Simulation summary

N substitution for O at the (110) twin boundary in m-HfO$_{2}$, most stable site, charge -1, one solute atom per 1.15 nm²
functional: r2SCAN
remark: no finite-size charge correction
distance from the N solute to the nearest Hf atom: 2.08 Å
distance from the N solute to the nearest O atom: 2.60 Å
Bader charge of the nitrogen solute: -1.78 e
Voronoi atomic volume of segregated N: 12.4 Å3